{"compound": "hydroxylated m-ZrO₂(1̄11) slab carrying 4.5 bridging OH per nm²", "system": "tetrakis(dimethylamido)zirconium adsorbed on a full inhibitor layer of acetylacetone (enol) (bound by Hacac + OH* → C5H7O2* + H2O; 3.0 per nm²), simulation cell cross-section 1.33 nm²", "method": "r2SCAN+rVV10", "shortest zirconium–hydrogen distance, from the molecule to an inhibitor [Å]": 3.10, "Δz of the precursor's Zr from the undisturbed layer's top heavy atom, positive above it [Å]": 3.1, "Bader charge of the adsorbate [e]": 0.02}